Calculated properties

Si₃H₈* dissociation to SiH₃SiH₂* and SiH₃* on the Si-terminated TaSi₂(101̄2) surface at a precoverage of 6.5 I nm⁻² (supercell area of 1.53 nm²) was studied in RPBE//rev-vdW-DF2 (remark: not checked against measurements; the surface itself rearranges; an adsorbed state may be short-lived; it may split as it lands; the layer rearranges into a higher form than its reference, and a lower one may exist; the search may have missed a lower arrangement of the layer), where its reaction energy for separately adsorbed reactants and products equals 2.75 eV.